DFT results

According to r2SCAN+rVV10, an isolated slab with 6 metal-atom layers built from bulk P21/c HfO2 in the (100) orientation (HCl uptake: 1 per 27 Å² per face) (remark: not checked against measurements) has a surface excess stress parallel to the cell edge of length 5.18 Å (positive values indicate tension) of -0.79 N/m, a diagonal component of the surface stress tensor perpendicular to the 5.18 Å lattice vector (tension taken as positive) of -0.83 N/m and a magnitude of the surface stress f_xy (x along the 5.18 Å cell edge) of 0.00 N/m.